Calculated properties

We ran PBEsol+D3 on S in No. 154 ((0001) in-plane biaxial strain of +1.5%) and found that its lowest zone-center optical phonon frequency (negative if imaginary) is 29.22 cm^-1.
When C15 ScAl2 in No. 227 ((001) in-plane biaxial strain of +4.5%) is calculated with r²SCAN, the lowest zone-center optical phonon frequency (negative if imaginary) is 148.9 cm^-1.
When Ga3PAs2 in No. 8 is calculated with GGA-PBE, the lowest zone-center optical phonon frequency (negative if imaginary) is 65.38 cm^-1.
When W3MoO12 in No. 75 ((100) in-plane biaxial strain of -1%) is calculated with PET-OMat-S (machine-learned potential), the lowest zone-center optical phonon frequency (negative if imaginary) is -137.7 cm^-1.
When SnSi5Ge6 in No. 5 is calculated with GFN1-xTB (tight binding), the lowest zone-center optical phonon frequency (negative if imaginary) is 56.35 cm^-1.
When a 2D sheet of BiI3 is calculated with r²SCAN, the lowest zone-center optical phonon frequency (negative if imaginary) is 29.13 cm^-1.
We ran r²SCAN on mcconnellite (CuCrO2) (remark: not the ground state) and found that its lowest zone-center optical phonon frequency (negative if imaginary) is 137.9 cm^-1.
We ran LDA on rutile SnO2 and found that its lowest zone-center optical phonon frequency (negative if imaginary) is 58.10 cm^-1.
When HgCdSe2 in No. 156 is calculated with GGA-PBE, the lowest zone-center optical phonon frequency (negative if imaginary) is 27.45 cm^-1.
When GeSi5C6 in No. 157 is calculated with GGA-PBEsol, the lowest zone-center optical phonon frequency (negative if imaginary) is 219.2 cm^-1.
We ran PET-OMat-S (machine-learned potential) on HfFeCo3Ni3 in No. 99 and found that its lowest zone-center optical phonon frequency (negative if imaginary) is 117.3 cm^-1.
We ran r2SCAN+D3(BJ) on MoSnSi in P3212 (-2% biaxial strain in the (0001) plane) and found that its lowest zone-center optical phonon frequency (negative if imaginary) is 109.3 cm^-1.
We ran GGA-PBE on HfSnO4 in No. 65 and found that its lowest zone-center optical phonon frequency (negative if imaginary) is 117.2 cm^-1, its one-third of the trace of the high-frequency dielectric tensor is 4.527 and its orientationally averaged refractive index in the long-wavelength limit is 2.128.
We ran r²SCAN on L10 FePd (external pressure of 7.5 GPa) and found that its lowest zone-center optical phonon frequency (negative if imaginary) is 181.1 cm^-1.
We ran MACE-MPA-0 (machine-learned potential) on In5GaAlN7 in No. 160 and found that its lowest zone-center optical phonon frequency (negative if imaginary) is 41.75 cm^-1.
We ran LDA on WS2 in P63/mmc (on the lattice of WSe2) and found that its lowest zone-center optical phonon frequency (negative if imaginary) is 15.28 cm^-1.